tetragonal TaVO₅ (P4/n, No. 85), (100) slab, 6.8-Å-thick slab by hybrid DFT (HSE06) -> ionization potential (IP) 8.55 eV
CuAl8 (I4/mmm) by EAM (force field) -> G_Hill 37.54 GPa, Young's modulus (Voigt–Reuss–Hill average) 100.7 GPa, C11 163.1 GPa, C12 57.48 GPa, C13 92.61 GPa, C33 139.2 GPa
Al3BP3Sb (Amm2), Te substituting for Sb, 1 in 4 by DFT (PBEsol) -> calculated largest gap near EF 0.576 eV, calculated electronic gap between occupied and empty levels 0.000 eV
Ge4SSe3 (P21/m), sheet, 2 layers by rVV10 -> electron effective mass m* 0.19 m₀
monoclinic HgWO₄ (C2/c, No. 15), point defect N(O) (4-fold site), substitution level 1/16 by hybrid DFT (HSE06) (remark: doubtful: it includes the strain energy of another functional's geometry) -> substitution energy 4.30 eV
YFeCrSi2 (I-4m2), (100) surface, 5.8 Å film by PET-OMat-S (machine-learned potential) -> surface energy 1.93 J/m²
rhombohedral MgCo₂BiO₆ (R3, No. 146) by DFT (LDA) -> DOS within ~0.4 eV of EF 0.458 states/eV per atom
trigonal GaB₃N₃P (P3m1, No. 156) by hybrid DFT (HSE06) -> calculated energy band gap 1.44 eV
rhombohedral CoNi₂Zn (R3̄m, No. 166), (101̄0) slab, 5.8-Å-thick slab by DFT (PBEsol) -> magnetic moment 0.65 μB/atom
trigonal Ba₆RhSb₂ (P31m, No. 157), neutral point defect V(Ba) (12-fold site), periodic cell with 27 atoms by HSE12s -> DOS within ~0.4 eV of EF 0.654 states/eV per atom
tetragonal LaSc₅Al₄ (P4/mmm, No. 123) by hybrid DFT (HSE06) -> DOS within ~0.2 eV of EF 0.412 states/eV per atom
trigonal ordered In₀.₆₂₅Ga₀.₃₇₅Te₀.₁₂₅Se₀.₈₇₅ (P3m1, No. 156), point defect Hg(In) (site 5 of 5), substitution level 1/15 by rVV10 -> substitution energy 1.15 eV
wurtz-stannite Cu₂CdSiS₄, point defect Sn(S) (site 2 of 3), substitution level 1/16 by hybrid DFT (HSE06) -> calculated electronic gap between occupied and empty levels 0.761 eV
orthorhombic Pd₄Sn (Fdd2, No. 43), (100) slab, 7.2-Å-thick slab by hybrid DFT (HSE06) (remark: doubtful: the cells may differ in a second way, such as a distortion that only some of them made, so their differences needn't come from the stated change) -> DOS within ~0.2 eV of EF 0.286 states/eV per atom
CuAu-ordered CuInS₂, point defect W(In), substitution level 1/8 by DFT (PBEsol) -> substitution energy 2.44 eV
orthorhombic ordered Cd₀.₇₅Hg₀.₂₅Se (Pmc2₁, No. 26), neutral point defect Hg(Cd) (site 1 of 2), periodic cell with 32 atoms by hybrid DFT (HSE06) -> calculated largest gap near EF 0.971 eV, calculated electronic gap between occupied and empty levels 0.971 eV
monoclinic NbTi₅C₆ (C2/m, No. 12) by PET-OMat-S (machine-learned potential) -> K0 254 GPa
monoclinic ordered Rb₀.₅K₁.₅AuP (Pm, No. 6), neutral point defect Rb(Au), periodic cell with 32 atoms by DFT (r2SCAN) -> average outward breathing displacement of the defect's nearest neighbours 0.294 angstrom, maximum change in position of a host atom 0.504 angstrom
monoclinic Ga₃Al₅N₇As (Cm, No. 8), point defect Sn(Ga) (site 1 of 3), substitution level 1/6 by AM05 -> DOS within ~0.4 eV of EF 0.076 states/eV per atom
rhombohedral CsRb₂Ag₃AsP (R3m, No. 160) by PET-OMat-S (machine-learned potential) -> transverse sound velocity vt of the polycrystalline aggregate 1.061 km s⁻¹, Debye characteristic temperature from elastic data 112.1 K
tetragonal Zn₄Cd₃InGa₄ (I4mm, No. 107) by vdW-DF3-opt2 -> enthalpy of formation 0.06 eV/atom
tetragonal In₂SbBi (P4̄m2, No. 115), point defect Tl(In), substitution level 1/16 by BEEF-vdW (remark: doubtful: it includes the strain energy of another functional's geometry) -> substitution energy 0.53 eV
alpha-P₃N₅ (C2/c, No. 15) by r2SCANh -> calculated largest gap near EF 4.932 eV, calculated electronic gap between occupied and empty levels 4.932 eV; vs experiment: P3N5 (amorphous): optical gap = 5.1 eV (film, approximate value)
tetragonal Pt₃AuZn₄ (P4/mmm, No. 123) by r2SCAN+rVV10 -> DOS within ~0.4 eV of EF 0.232 states/eV per atom
Cu2As2O7 (C2/c), Cl substituting for O (site 1 of 4), 1 in 28 by hybrid DFT (HSE06) (remark: not the ground state) -> calculated largest gap near EF 2.819 eV, total magnetization of the cell 7 μB
HfZrMo, (100)-oriented film, approximately 8 Å thick, with Ti on the outermost Zr sites by DFT (r2SCAN) -> DOS within ~0.2 eV of EF 1.304 states/eV per atom
monoclinic ScGa₂AlO₆ (C2/c, No. 15) by DFT (r2SCAN) -> enthalpy of formation -2.83 eV/atom
triclinic Pb₇S₅Se₂ (P1̄, No. 2), (100) slab, 8.2-Å-thick slab by DFT (r2SCAN) -> surface energy 0.37 J/m²
orthorhombic Ni₆Cu₅Al (Immm, No. 71), (001) slab, 5.3-Å-thick slab by DFT (r2SCAN) -> DOS within ~0.2 eV of EF 1.019 states/eV per atom
monoclinic CsHF (C2/m, No. 12), point defect O(F), substitution level 1/8 by DFT (r2SCAN) -> total magnetization of the cell 1 μB, largest single-site spin moment (m_max) 0.031 μB
K2IBr3 (C2/m) by WC -> enthalpy of formation -1.46 eV/atom
orthorhombic SnO₂ (Pnma, No. 62), (001) slab, 11.3-Å-thick slab by HISS (remark: doubtful: it includes the strain energy of another functional's geometry) -> surface energy 0.92 J/m²